DFT results

[DFT (r2SCAN)] Y- and V-codoped o-HfO2 (Pca2₁), Y at 6.25% and V at 6.25% of the cation sublattice, 0 GPa, Hf28Y2V2O64 quasirandom supercell, single configuration: mean static dielectric constant at fixed strain = 28.8, static dielectric tensor component ε_11 at fixed strain, with 1 along the long axis a = 24.1, static relative permittivity ε_r along the b axis at constant strain = 30.1, static dielectric constant along the polar c axis at fixed strain = 32.2
[r2SCAN+rVV10] P21/c Hf0.5Zr0.5O2 with 6.25% of the cations replaced by Sr, charge-balanced by O vacancies at 3.12% site concentration, in-plane lattice fixed to the polar phase's (001) plane at +2% biaxial strain, most stable orientation of this phase, one Hf15Zr15Sr2O62 special quasirandom structure (remark: not checked against measurements): mean static dielectric constant at fixed strain = 18.5, out-of-plane static dielectric constant at constant strain, long and twofold axes lying in the film plane = 20.6, one third of the trace of the optical dielectric tensor = 4.60, smallest principal value of ε_r^S (static) = 15.8, middle principal static relative permittivity at fixed strain = 19.0, largest principal low-frequency dielectric constant, clamped (fixed strain) = 20.7
[DFT (PBEsol)] (La, Li) co-doped BaTiO3 perovskite (1 La and 1 Li on Ba sites per 8 f.u.), lowest-energy arrangement found, stress-free relaxation, SG P4mm, pseudocubic axes chosen so a ≤ b ≤ c, single domain at 0 K with strain fixed (remark: the same calculation in r2SCAN+rVV10 missed its lab check; a very soft mode makes the permittivity uncertain along one axis; functionals disagree over twofold along one direction; the cell is polar, so this may be a frozen ferroelectric's response): average static permittivity ⟨ε_s⟩ = 840, total (electronic + ionic) dielectric constant along a = 1240, ε_b(0) = 1240, zero-frequency relative permittivity for E ∥ c = 32.8
[DFT (PBEsol)] P21/c Hf0.5Zr0.5O2 with 18.8% of the cations replaced by Ho, charge-balanced by O vacancies at 4.69% site concentration, 0 GPa, Hf13Zr13Ho6O61 quasirandom supercell, single configuration: mean static dielectric constant at fixed strain = 18.5, smallest principal value of ε_r^S (static) = 16.3, middle principal static relative permittivity at fixed strain = 19.0, largest principal low-frequency dielectric constant, clamped (fixed strain) = 20.1
[DFT (PBEsol)] (Zn, Sb) co-doped anatase TiO2 (4 Zn_Ti + 8 Sb_Ti in 12 f.u.), clamped single-domain crystal at 0 K, lowest-energy atomic arrangement found, optimized at zero stress, space group Cm, referred to ideal anatase axes a ≤ b (remark: the same calculation in r2SCAN+rVV10 missed its lab check; the gap is narrow, which makes responses unsure): average static permittivity ⟨ε_s⟩ = 11.5, total (electronic + ionic) dielectric constant along a = 12.3, ε_b(0) = 12.4, zero-frequency relative permittivity for E ∥ c = 9.76
[r2SCAN+rVV10 with PBEsol's Born charges and ε∞] perovskite BaZrO3 with 1 Ca for Zr and 1 O vacancy in 8 formula units, lowest arrangement found, stress-free, space group Pm, pseudocubic axes a ≤ b ≤ c, single domain at 0 K and fixed strain (remark: this method missed its lab check; the cell is polar, so this may be a frozen ferroelectric's response): average static permittivity ⟨ε_s⟩ = 41.8, total (electronic + ionic) dielectric constant along a = 44.3, ε_b(0) = 40.1, zero-frequency relative permittivity for E ∥ c = 41.0
[DFT (PBEsol)] monoclinic (P21/c) Hf0.5Zr0.5O2 with Y on 12.5% of cation sites and F on 6.25% of anion sites, 0 GPa, Hf14Zr14Y4O60F4 quasirandom supercell, single configuration: mean static dielectric constant at fixed strain = 18.4, smallest principal value of ε_r^S (static) = 15.7, middle principal static relative permittivity at fixed strain = 19.2, largest principal low-frequency dielectric constant, clamped (fixed strain) = 20.3
[r2SCAN+rVV10] monoclinic Hf0.5Zr0.5O2 (P21/c) alloyed with Ge and Ce at 3.12% and 3.12% of the metal sites, respectively, 0 GPa, Hf15Zr15GeCeO64 quasirandom supercell, single configuration: mean static dielectric constant at fixed strain = 19.0, smallest principal value of ε_r^S (static) = 15.9, middle principal static relative permittivity at fixed strain = 19.5, largest principal low-frequency dielectric constant, clamped (fixed strain) = 21.7
[DFT-LDA] (Bi, Na) co-doped SrTiO3 perovskite (1 Bi and 1 Na on Sr sites per 8 f.u.), most stable configuration found, relaxed to zero stress, Pmm2, a_pc ≤ b_pc ≤ c_pc, single-domain at 0 K, fixed strain (remark: the same calculation in r2SCAN+rVV10 missed its lab check; functionals disagree over twofold along one direction; functionals give different space groups; the cell is polar, so this may be a frozen ferroelectric's response; omits the quantum motion that keeps real SrTiO3 non-polar): average static permittivity ⟨ε_s⟩ = 308, total (electronic + ionic) dielectric constant along a = 560, ε_b(0) = 300, zero-frequency relative permittivity for E ∥ c = 66.1
[r2SCAN+rVV10 with PBEsol's Born charges and ε∞] (001)-oriented rock-salt MgO/ZnO superlattice, 2/2 stacking of cation planes, stress-free, space group P4/nmm, pseudocubic axes a ≤ b, single domain, 0 K, fixed strain (remark: not checked against measurements; r2SCAN+rVV10 misses the rise in permittivity seen in real (Be,Mg)O films): average static permittivity ⟨ε_s⟩ = 14.3, cross-plane static dielectric constant κ = 13.5, total (electronic + ionic) dielectric constant along a = 14.7, ε_b(0) = 14.7, zero-frequency relative permittivity for E ∥ c = 13.5
[DFT-LDA] monoclinic (P21/c) Hf0.5Zr0.5O2 with Y on 6.25% of cation sites and Cl on 3.12% of anion sites, 0 GPa, Hf15Zr15Y2O62Cl2 quasirandom supercell, single configuration: mean static dielectric constant at fixed strain = 18.7, smallest principal value of ε_r^S (static) = 15.8, middle principal static relative permittivity at fixed strain = 19.6, largest principal low-frequency dielectric constant, clamped (fixed strain) = 20.9
[hybrid DFT (HSE06)] Sc- and V-codoped o-HfO2 (Pca2₁), Sc at 3.12% and V at 3.12% of the cation sublattice, 0 GPa, Hf30ScVO64 quasirandom supercell, single configuration: mean static dielectric constant at fixed strain = 23.2, static dielectric tensor component ε_11 at fixed strain, with 1 along the long axis a = 20.3, static relative permittivity ε_r along the b axis at constant strain = 25.0, static dielectric constant along the polar c axis at fixed strain = 24.5
[DFT-LDA] Hf0.5Zr0.5O2 in the tetragonal P42/nmc structure with Al replacing 6.25% of the cations and Cl replacing 3.12% of the anions, 0 GPa, Hf15Zr15Al2O62Cl2 quasirandom supercell, single configuration (remark: the same calculation in r2SCAN+rVV10 missed its lab check; the cell is held, and may deform if free): mean static dielectric constant at fixed strain = 60.8, smallest principal value of ε_r^S (static) = 19.8, middle principal static relative permittivity at fixed strain = 57.7, largest principal low-frequency dielectric constant, clamped (fixed strain) = 104.9
[DFT-LDA] tetragonal P42/nmc ZrO2 with Pr substituting 18.8% of the cation sites and charge-compensating vacancies on 4.69% of the O sites, 0 GPa, Zr26Pr6O61 quasirandom supercell, single configuration (remark: the same calculation in r2SCAN+rVV10 missed its lab check; the tetragonal cell is distorted, and is tetragonal only on average; nearer to cubic than to tetragonal): mean static dielectric constant at fixed strain = 31.6, smallest principal value of ε_r^S (static) = 28.4, middle principal static relative permittivity at fixed strain = 32.0, largest principal low-frequency dielectric constant, clamped (fixed strain) = 34.5
[DFT-LDA] (Sc, Ta) co-doped SrZrO3 perovskite (1 Sc and 1 Ta on Zr sites per 8 f.u.), lowest-energy arrangement found, stress-free relaxation, SG P-1, pseudocubic axes chosen so a ≤ b ≤ c, single domain at 0 K with strain fixed (remark: the same calculation in r2SCAN+rVV10 missed its lab check): average static permittivity ⟨ε_s⟩ = 34.1, total (electronic + ionic) dielectric constant along a = 34.8, ε_b(0) = 34.4, zero-frequency relative permittivity for E ∥ c = 33.2
[DFT-LDA] tetragonal P42/nmc Hf0.5Zr0.5O2 with Zn substituting 3.12% of the cation sites and charge-compensating vacancies on 1.56% of the O sites, in-plane lattice fixed to the polar phase's (111) plane at +2% biaxial strain, most stable orientation of this phase, one Zr16Hf15ZnO63 special quasirandom structure (remark: the same calculation in r2SCAN+rVV10 missed its lab check; the tetragonal cell is distorted, and is tetragonal only on average): mean static dielectric constant at fixed strain = 31.1, static ε_zz at fixed strain, z along the film normal and the fourfold axis at about 55° to z = 26.6, smallest principal value of ε_r^S (static) = 20.7, middle principal static relative permittivity at fixed strain = 32.4, largest principal low-frequency dielectric constant, clamped (fixed strain) = 40.2
[DFT-LDA] t-HfO2 (space group P42/nmc) with 3.12% Sr on cation sites, 1.56% compensating V_O and 1.56% uncompensated V_O, each per O site, 0 GPa, Hf31SrO62 quasirandom supercell, single configuration (remark: the same calculation in r2SCAN+rVV10 missed its lab check; the tetragonal cell is distorted, and is tetragonal only on average): mean static dielectric constant at fixed strain = 27.5, smallest principal value of ε_r^S (static) = 22.1, middle principal static relative permittivity at fixed strain = 28.7, largest principal low-frequency dielectric constant, clamped (fixed strain) = 31.6
[hybrid DFT (HSE06)] tetragonal (P42/nmc) HfO2 with Sr on 6.25% of the cation sites and W on 6.25% of the cation sites, stress-free, one quasi-random Hf28Sr2W2O64 cell (remark: the same calculation in r2SCAN+rVV10 missed its lab check; the tetragonal cell is distorted, and is tetragonal only on average): mean static dielectric constant at fixed strain = 27.2, smallest principal value of ε_r^S (static) = 23.7, middle principal static relative permittivity at fixed strain = 27.5, largest principal low-frequency dielectric constant, clamped (fixed strain) = 30.4
[DFT-LDA] polar orthorhombic (Pca21) HfO2 with Mg on 6.25% of the cation sites and compensating vacancies on 3.12% of the O sites, (111) film at -2% biaxial strain, one quasi-random Hf30Mg2O62 cell (remark: not checked against measurements): mean static dielectric constant at fixed strain = 20.6, clamped out-of-plane dielectric constant of the film (static) = 22.3, one third of the trace of the optical dielectric tensor = 5.01, static dielectric tensor component ε_11 at fixed strain, with 1 along the long axis a = 17.9, static relative permittivity ε_r along the b axis at constant strain = 21.1, static dielectric constant along the polar c axis at fixed strain = 22.9
[DFT-LDA] Pca2₁ Hf0.25Zr0.75O2 with 12.5% Ga on cation sites, compensated by vacancies on 3.12% of O sites, 0 GPa, Zr21Hf7Ga4O62 quasirandom supercell, single configuration (remark: the polar phase is strongly distorted): mean static dielectric constant at fixed strain = 38.2, static dielectric tensor component ε_11 at fixed strain, with 1 along the long axis a = 20.7, static relative permittivity ε_r along the b axis at constant strain = 34.2, static dielectric constant along the polar c axis at fixed strain = 59.5
[DFT-LDA] perovskite SrTiO3 with 1 Ba for Sr and 1 Hf for Ti in 8 formula units, one quasi-random cell, stress-free, space group R3, pseudocubic axes a ≤ b ≤ c, single domain at 0 K and fixed strain (remark: the same calculation in r2SCAN+rVV10 missed its lab check; the cell is polar, so this may be a frozen ferroelectric's response; omits the quantum motion that keeps real SrTiO3 non-polar): average static permittivity ⟨ε_s⟩ = 116, total (electronic + ionic) dielectric constant along a = 116, ε_b(0) = 116, zero-frequency relative permittivity for E ∥ c = 116
[DFT-LDA] CaTiO3 perovskite with 2 Er on Ti sites and 1 oxygen vacancy per 8 f.u., most stable configuration found, fully relaxed, P1 symmetry, pseudocubic a ≤ b ≤ c, clamped single-domain values at 0 K (remark: the same calculation in r2SCAN+rVV10 missed its lab check; the cell is polar, so this may be a frozen ferroelectric's response; r2SCAN+rVV10 overestimates undoped CaTiO3's permittivity): average static permittivity ⟨ε_s⟩ = 36.9, total (electronic + ionic) dielectric constant along a = 41.6, ε_b(0) = 46.2, zero-frequency relative permittivity for E ∥ c = 22.9
[r2SCAN+rVV10 with PBEsol's Born charges and ε∞] perovskite CaTiO3 with 1 Sr for Ca and 1 Zr for Ti in 8 formula units, one quasi-random cell, stress-free, space group P1, pseudocubic axes a ≤ b ≤ c, single domain at 0 K and fixed strain (remark: this method missed its lab check; the perovskite cell's tilts and polarity may come from its cation order; the cell is polar, so this may be a frozen ferroelectric's response; r2SCAN+rVV10 overestimates undoped CaTiO3's permittivity): average static permittivity ⟨ε_s⟩ = 150, total (electronic + ionic) dielectric constant along a = 187, ε_b(0) = 163, zero-frequency relative permittivity for E ∥ c = 98.9
[r2SCAN+rVV10 with PBEsol's Born charges and ε∞] (Nb, N) co-substituted perovskite BaTiO3 (1 Nb on Ti sites and 1 N on O sites per 8 formula units), most stable configuration found, fully relaxed cell, monoclinic Cm, pseudocubic a ≤ b ≤ c, monodomain, constant strain, T = 0 K (remark: this method missed its lab check; the cell is polar, so this may be a frozen ferroelectric's response): average static permittivity ⟨ε_s⟩ = 50.3, total (electronic + ionic) dielectric constant along a = 61.5, ε_b(0) = 61.5, zero-frequency relative permittivity for E ∥ c = 27.8
[DFT-LDA] ZrO2 (Pca2₁) doped with Sn at 6.25% of the cation sublattice, film orientation (111), 0% biaxial strain, Zr30Sn2O64 simulation cell, one quasi-random structure (remark: not checked against measurements): mean static dielectric constant at fixed strain = 24.2, clamped out-of-plane dielectric constant of the film (static) = 24.0, one third of the trace of the optical dielectric tensor = 5.48, static dielectric tensor component ε_11 at fixed strain, with 1 along the long axis a = 20.8, static relative permittivity ε_r along the b axis at constant strain = 26.1, static dielectric constant along the polar c axis at fixed strain = 25.9
[DFT-LDA] rock-salt CaO with 2 Be for Ca in 16 formula units, one quasi-random cell, stress-free, space group P-1, pseudocubic axes a ≤ b ≤ c, single domain at 0 K and fixed strain (remark: the same calculation in r2SCAN+rVV10 missed its lab check): average static permittivity ⟨ε_s⟩ = 12.8, total (electronic + ionic) dielectric constant along a = 12.6, ε_b(0) = 12.6, zero-frequency relative permittivity for E ∥ c = 13.1
[DFT-LDA] perovskite-structured LaLuO3, epitaxial (110) film at 0% misfit strain, P-1 symmetry, a_pc ≤ b_pc, single-domain state at 0 K, strain held fixed (remark: not checked against measurements): average static permittivity ⟨ε_s⟩ = 29.8, static dielectric constant ε_s normal to the film plane = 31.4, total (electronic + ionic) dielectric constant along a = 35.1, ε_b(0) = 27.2, zero-frequency relative permittivity for E ∥ c = 27.1
[DFT-LDA] a (100) superlattice of anatase TiO2 and GeO2, 2 and 2 cation planes in turn, stress-free, space group Pmna, the ideal anatase cell's axes, single domain at 0 K and fixed strain (remark: the same calculation in r2SCAN+rVV10 missed its lab check): average static permittivity ⟨ε_s⟩ = 21.3, cross-plane static dielectric constant κ = 20.1, total (electronic + ionic) dielectric constant along a = 20.1, ε_b(0) = 26.4, zero-frequency relative permittivity for E ∥ c = 17.5
[DFT (PBEsol)] perovskite-structured KTaO3, (111) film, ε_∥ = +2% (biaxial), Cm, pc axes a ≤ b ≤ c, single domain at 0 K, clamped (remark: the same calculation in r2SCAN+rVV10 missed its lab check; functionals disagree over twofold along one direction; functionals disagree on how polar it is; the cell is polar, so this may be a frozen ferroelectric's response; the soft mode is very sensitive to the pseudopotentials): average static permittivity ⟨ε_s⟩ = 154, static dielectric constant ε_s normal to the film plane = 122, total (electronic + ionic) dielectric constant along a = 187, ε_b(0) = 187, zero-frequency relative permittivity for E ∥ c = 89.2
[DFT (PBEsol)] monoclinic HfO2 (P21/c) alloyed with Al and V at 9.38% and 9.38% of the metal sites, respectively, 0 GPa, Hf26Al3V3O64 quasirandom supercell, single configuration: mean static dielectric constant at fixed strain = 20.9, smallest principal value of ε_r^S (static) = 16.4, middle principal static relative permittivity at fixed strain = 22.2, largest principal low-frequency dielectric constant, clamped (fixed strain) = 24.2
[r2SCAN+rVV10 with PBEsol's Born charges and ε∞] perovskite PbTiO3 with 4 Zr for Ti in 8 formula units, one quasi-random cell, stress-free, space group Cc, pseudocubic axes a ≤ b ≤ c, single domain at 0 K and fixed strain (remark: this method missed its lab check; a very soft mode makes the permittivity uncertain along one axis; the cell is polar, so this may be a frozen ferroelectric's response): average static permittivity ⟨ε_s⟩ = 121, total (electronic + ionic) dielectric constant along a = 204, ε_b(0) = 79.4, zero-frequency relative permittivity for E ∥ c = 79.4
[DFT-LDA] (Ca, W)-codoped t-HfO2 (P42/nmc) with dopants on 6.25% and 6.25% of cation sites, respectively, 0 GPa, Hf28Ca2W2O64 quasirandom supercell, single configuration (remark: the same calculation in r2SCAN+rVV10 missed its lab check; the tetragonal cell is distorted, and is tetragonal only on average; linear only in small fields; functionals disagree widely): mean static dielectric constant at fixed strain = 31.7, smallest principal value of ε_r^S (static) = 24.8, middle principal static relative permittivity at fixed strain = 30.8, largest principal low-frequency dielectric constant, clamped (fixed strain) = 39.4